DFT results

With SevenNet-0 (machine-learned potential), we obtain for MnInAsSe [R3m] (remark: not the ground state) a lowest optical phonon at the zone centre (negative if imaginary) of 47.66 cm⁻¹. With DFT (r2SCAN), we obtain for HfSiO4 [F-43m] a lowest optical phonon at the zone centre (negative if imaginary) of 44.21 cm⁻¹. Calculations on Nb7Ru [Im-3m] with DFT (PBEsol) yield a lowest optical phonon at the zone centre (negative if imaginary) of 106.8 cm⁻¹. Calculations on KLiNb2S6 [R3] with SevenNet-0 (machine-learned potential) yield a lowest optical phonon at the zone centre (negative if imaginary) of 53.78 cm⁻¹. Calculations on ScBi3Al2O9 [C2/m] with MACE-MPA-0 (machine-learned potential) yield a lowest optical phonon at the zone centre (negative if imaginary) of -206.0 cm⁻¹. Calculations on SrMg3SiN4 [Cm] with PET-OMat-S (machine-learned potential) yield a lowest optical phonon at the zone centre (negative if imaginary) of 115.9 cm⁻¹. Calculations on LuMn2B6 [Immm] with SevenNet-l3i5 (machine-learned potential) yield a lowest optical phonon at the zone centre (negative if imaginary) of 102.6 cm⁻¹. With r2SCAN+D3(BJ), we obtain for C10H10Cl4N2Pt [C2/m] a lowest optical phonon at the zone centre (negative if imaginary) of 46.71 cm⁻¹. Calculations on HgCdSTe [R3m] (-1% equibiaxial strain in (0001)) with rev-vdW-DF2 yield a lowest optical phonon at the zone centre (negative if imaginary) of 15.30 cm⁻¹. Calculations on KIrS2 [R-3m] with optB88-vdW yield a lowest optical phonon at the zone centre (negative if imaginary) of 118.1 cm⁻¹. Calculations on AgIn3P2Te2 [P-4m2] with N12 yield a lowest optical phonon at the zone centre (negative if imaginary) of 26.03 cm⁻¹. With HSE06+D3(BJ), we obtain for C4H4I2HgN2 [C2/c] a lowest optical phonon at the zone centre (negative if imaginary) of 22.61 cm⁻¹. With MACE-MPA-0 (machine-learned potential), we obtain for Co3In2 [P4/mmm] a lowest optical phonon at the zone centre (negative if imaginary) of 61.47 cm⁻¹. With DFT (PBEsol), we obtain for Sc4CPb2 [I4/mmm] a lowest optical phonon at the zone centre (negative if imaginary) of 70.43 cm⁻¹. Calculations on CuCo5 [Cmmm] with PET-OMat-S (machine-learned potential) yield a lowest optical phonon at the zone centre (negative if imaginary) of 160.5 cm⁻¹. With MACE-MPA-0 (machine-learned potential), we obtain for Sn3PtNi12 [P4/mmm] a lowest optical phonon at the zone centre (negative if imaginary) of 64.01 cm⁻¹.